DFT results

a free-standing (001) film of 6 cation layers cut from polar orthorhombic (Pca21) Hf0.5Zr0.5O2, polar axis c, Hf and Zr in alternate planes, 1×2 cell, with 2 × (OH⁻ added on the positive face and H⁺ added on the negative face), doped with 2 Dy for Hf and 1 O vacancy per 53 Å² cell, dopants in the outermost cation layer at the polarization's negative face; one-shot HSE06 on r²SCAN+rVV10 orbitals and geometries (remark: not checked against measurements; includes a lasting rearrangement of the host); solution energy per Dy, taking up bixbyite Dy2O3 and giving off monoclinic HfO2 -0.374 eV per Dy